According to HSE06+D3, RbPO3 (space group Pnma) has a magnetic moment of 0.00 μB per atom.

According to r2SCAN+U, Mg3VO4 (space group Pm-3m) has a magnetic moment of 0.00 μB per atom.

According to OFR2, A15 V3Pt (space group Pm-3n) has a magnetic moment of 0.00 μB per atom.

According to r2SCAN+rVV10, Rb2SnO2 (space group P212121) has a magnetic moment of 0.00 μB per atom.

At the r2SCAN+rVV10 level, Ca2Co3As4 (space group P-4m2) shows a magnetic moment of 0.27 μB per atom.

According to r2SCAN+rVV10, SrKPO4 (space group Pnma) has a magnetic moment of 0.00 μB per atom.

At the r2SCAN+rVV10 level, InNaTe2 (space group Ibam) shows a magnetic moment of 0.00 μB per atom.

At the DFT (r2SCAN) level, VNbGeC (space group P63mc) shows a magnetic moment of 0.00 μB per atom.

According to hybrid DFT (HSE06), AlBa3SbO7 (space group I4mm) has a magnetic moment of 0.00 μB per atom.

At the r2SCAN+rVV10 level, ZnSrSb2 (space group P4/nmm) shows a magnetic moment of 0.00 μB per atom.

According to DFT (r2SCAN), TbGa3(BO3)4 (space group R32) (remark: 4f moments left out) has a magnetic moment of 0.00 μB per atom.

At the DFT (r2SCAN) level, ZnTlAsO4 (space group P21) shows a magnetic moment of 0.00 μB per atom.

At the DFT (r2SCAN) level, NdPrSb (space group I4/mmm) (remark: 4f moments left out) shows a magnetic moment of 0.27 μB per atom.

At the DFT (r2SCAN) level, Co4Mn3Ge (space group R-3m) shows a magnetic moment of 1.63 μB per atom.

According to r2SCAN+rVV10, HgRb2AsBr6 (space group Fm-3m) has a magnetic moment of 0.00 μB per atom.

At the DFT (r2SCAN) level, Mn3Co (space group Cmcm) shows a magnetic moment of 1.12 μB per atom.

At the hybrid DFT (HSE06) level, perovskite SnCaO3 shows a magnetic moment of 0.00 μB per atom.

At the DFT (r2SCAN) level, Sr3TiTaO7 (space group I4mm) (remark: the magnetic order is undecided) shows a magnetic moment of 0.06 μB per atom.

According to r2SCAN+rVV10, LiCsBrCl (space group P4/nmm) has a magnetic moment of 0.00 μB per atom.

At the DFT (r2SCAN) level, SnAg2TeS2 (space group Imm2) shows a magnetic moment of 0.00 μB per atom.

According to r2SCAN+rVV10, Ba3P4 (space group Fdd2) has a magnetic moment of 0.00 μB per atom.

At the DFT (r2SCAN) level, Zn4CuRh3 (space group I4/mmm) shows a magnetic moment of 0.00 μB per atom.

According to r2SCAN+U, MoTl2F5 (space group C2/c) has a magnetic moment of 0.00 μB per atom.

At the DFT (r2SCAN) level, Ru2FeSi (space group Fm-3m) shows a magnetic moment of 1.02 μB per atom.